DFT results

LaYCo$_2$ [Amm2], (010) slab, film thickness 10.0 Å by WC (remark: doubtful: it includes the strain energy of another functional's geometry) → E$_{surf}$ 1.60 J/m²
YZnRhGe$_2$ [I$\bar{4}$m2], neutral Zn vacancy defect, 25-atom simulation cell, with respect to the elemental phases by MACE-MPA-0 (machine-learned potential) → ΔE$_f$ 0.08 eV